Compound & Case & Method & Remark & Segregation energy from its most stable site in bulk Mo (negative if bound) [eV] \\
\hline
interstitial C solute at an asymmetric Σ23 40.5° grain boundary in bcc Mo with (5 -14 3)/(-5 -13 6) boundary planes & site ranked 17 of 82 from the most stable by a learned potential, 0.66 solute atoms per nm² & r2SCAN & not checked against measurements & -1.49 \\